{"formula": "D019 MoIr3", "case": "(0001) surface plane, terminated by MoIr3 over MoIr3", "xc": "r2SCAN", "directionally averaged tensile surface stress [N/m]": 4.9}
{"formula": "orthorhombic Rb2ZnH4", "sg": "Pnma, No. 62", "case": "(001) surface plane, terminated by Rb over 2 H", "xc": "r2SCAN", "directionally averaged tensile surface stress [N/m]": 0.1}